Simulation summary

amorphous InGaZnO4, Ga atom (bonded to 5 O; 3.01 Å from the defect) at an O vacancy holding one H (charge -1; as H on metal; the missing O was bonded to 1 In and 2 Ga; nearest metals Ga at 1.5 Å, Zn at 1.6 Å, Zn at 2.3 Å, Ga at 2.5 Å and Ga at 3.0 Å); LAK on r²SCAN geometries (remark: such values missed their lab check; a learned potential made the glass; metals trap two of the electrons, and in HSE06 such forms are almost never as stable as charge +1); ⁷¹Ga quadrupolar coupling constant C_Q: 14.0 MHz
amorphous mixed oxide of indium, gallium and zinc in the atomic proportions 1:3:2, Ga atom (bonded to 4 O; 3.65 Å from the defect) at interstitial H (charge +1; as a hydroxyl; nearest metals Ga at 2.4 Å, In at 2.7 Å, In at 2.7 Å, Ga at 3.0 Å and Zn at 3.3 Å); LAK on r²SCAN geometries (remark: such values missed their lab check; a learned potential made the glass); ⁷¹Ga quadrupolar coupling constant C_Q: 14.2 MHz